Calculations on melt-quenched amorphous ZnGaInSnOx (Zn:Ga:In:Sn = 39:31:16:14) with r2SCAN (remark: a learned potential made the glass) yield a static dielectric constant of 14.982. Calculations on melt-quenched amorphous Al-Si-O-N (cation ratio Al:Si = 64:36, N/(N+O) = 0.47) with r2SCAN (remark: a learned potential made the glass) yield a static dielectric constant of 8.687. With r2SCAN, we obtain for amorphous Sb33As29S38 (remark: a learned potential made the glass) a static dielectric constant of 19.718. Calculations on amorphous Zn38In33Sn29 oxide with r2SCAN (remark: a learned potential made the glass) yield a static dielectric constant of 15.558. Calculations on melt-quenched amorphous AlZrOx (Al:Zr = 62:38) with r2SCAN (remark: a learned potential made the glass) yield a static dielectric constant of 13.860. With r2SCAN, we obtain for melt-quenched amorphous TiHfAlOx (Ti:Hf:Al = 37:36:27) (remark: a learned potential made the glass) a static dielectric constant of 18.428. With r2SCAN, we obtain for amorphous Ti47Zn34Nb19 oxide (remark: a learned potential made the glass) a static dielectric constant of 25.201. With r2SCAN, we obtain for melt-quenched amorphous InSiGaWOx (In:Si:Ga:W = 56:26:10:8) (remark: a learned potential made the glass) a static dielectric constant of 11.358. Calculations on amorphous Si73Ca27 oxynitride with 35% N with r2SCAN (remark: a learned potential made the glass) yield a static dielectric constant of 8.371. With r2SCAN, we obtain for amorphous Sn77In11Ga6Zn6 oxide (remark: a learned potential made the glass) a static dielectric constant of 14.694. With r2SCAN, we obtain for melt-quenched amorphous Ge–Sb–Te–Se (20 at.% Ge, 22 at.% Sb, 27 at.% Te and 31 at.% Se) (remark: a learned potential made the glass) a static dielectric constant of 25.147. Calculations on melt-quenched amorphous Ge–Te–Se (25 at.% Ge, 37 at.% Te and 38 at.% Se) with r2SCAN (remark: a learned potential made the glass) yield a static dielectric constant of 14.172. Calculations on melt-quenched amorphous AlLiSiOx (Al:Li:Si = 48:35:17) with r2SCAN (remark: a learned potential made the glass) yield a static dielectric constant of 7.742. Calculations on melt-quenched amorphous Ge–Te–Se (36 at.% Ge, 19 at.% Te and 45 at.% Se) with r2SCAN (remark: a learned potential made the glass) yield a static dielectric constant of 13.605. Calculations on melt-quenched amorphous SiAlSrOx (Si:Al:Sr = 67:17:16) with r2SCAN (remark: a learned potential made the glass) yield a static dielectric constant of 6.155. With r2SCAN, we obtain for melt-quenched amorphous silicon calcium oxide (Ca/(Si+Ca) = 0.24) (remark: a learned potential made the glass) a static dielectric constant of 5.891.